At the PBEsol on HSE06 geometries level, a germanium-for-aluminum substitution complexed with a missing aluminum atom in wurtzite AlN (space group P6$_3$mc, no. 186) (charge 0, spin 1, about C1 symmetry, nucleus: Al with 4 N at 1.87 to 1.89 Å, 1.87 Å from the atom with the most spin, the higher in isotropic coupling's size of 2 such) (remark: the isotropic part lacks core polarization) shows an isotropic hyperfine parameter a for ²⁷Al of -11.8 MHz and a ²⁷Al anisotropic hyperfine constant b (A∥ = a + 2b) of 0.44 MHz. At the DD-PBE0 on HSE06 geometries level, a magnesium-for-aluminum substitution complexed with a silicon-for-aluminum substitution in α-Al$_2$O$_3$ (charge -1, spin 1/2, about C1 symmetry, nucleus: Al with 6 O at 1.83 to 2.01 Å, 3.37 Å from the atom with the most spin) (remark: this charge is never the stable one; the isotropic part lacks core polarization) shows an isotropic hyperfine parameter a for ²⁷Al of 18.8 MHz and a ²⁷Al anisotropic hyperfine constant b (A∥ = a + 2b) of 1.17 MHz.